First-principles data

At the r²SCAN level, the (1 1 0) TaMo10 surface (space group C2/m) (film 8.3 angstroms in thickness) shows a work function φ of 4.07 eV.
At the GAM level, a Br dopant on a Se site (Br(Se)) (next to 3 Ta) in a sheet of VTaCSe2 (doped with 25% bromine) (remark: doubtful) shows a work function φ of 3.97 eV.
At the r2SCAN+SOC level, a sheet of Pd5BiSe2 (space group I4/mmm) (1 layer) shows a work function φ of 4.83 eV.
At the GGA-PBEsol level, the (1 1 0) Mg2AuSn surface (space group P4/mmm) (film 6.9 angstroms in thickness) shows a work function φ of 4.15 eV.
At the r²SCAN level, the (0001) TaNb2Co9 surface (space group R-3m) (film 18.5 angstroms in thickness) (remark: doubtful) shows a work function φ of 4.88 eV.
At the LDA level, the (11-20) hcp Au surface (space group P63/mmc) (film 4.3 angstroms in thickness) (remark: doubtful: the k-mesh, or the interpolation on it, may be too coarse) shows a work function φ of 5.58 eV. When Au (Fm-3m) is measured, the work function is 5.3 eV.
At the LDA level, a (100)-oriented film of BaRuIrAs2 (with a thickness of about 8 Å) shows a work function φ of 3.71 eV.
At the r²SCAN level, a (10-11)-oriented film of Fe3AlGe (around 8 Å in thickness, indices relative to the ordered structure's axes, outermost Al exchanged for In) (remark: doubtful) shows a work function φ of 4.66 eV.
According to r2SCAN+rVV10, the (0 0 1) Mg8AuAl2 surface (space group Immm) (film 21.4 angstroms in thickness) has a work function φ of 4.06 eV.
According to BEEF-vdW, the (100) surface of Cu3In (space group I4/mmm) (7.6 Å film) has a work function φ of 4.49 eV.
At the GGA-PBEsol level, the (1 0 0) CaPtPdGa2 surface (space group P4/nmm) (film 4.1 angstroms in thickness) shows a work function φ of 3.78 eV.
At the r2SCAN+rVV10 level, the (10-10) surface of Ca3NiAl3Si2 (space group P-62m) (17.7 Å film) shows a work function φ of 3.08 eV.
According to r2SCAN+rVV10, an isolated sheet of Nb2Mo3S7Se3 (space group Cm) (2-layer stack) (remark: doubtful) has a work function φ of 5.97 eV.
According to r²SCAN, the (11-20) Zr2GaN surface (space group R3m) (film 4.8 angstroms in thickness) has a work function φ of 3.34 eV.
At the GGA-PBEsol level, the (1 0 0) Ag3In surface (space group I4/mmm) (film 8.3 angstroms in thickness) shows a work function φ of 4.38 eV.
According to r²SCAN, the (1 1 0) NiZnAl4 surface (space group I41/amd) (film 6.1 angstroms in thickness) has a work function φ of 4.59 eV.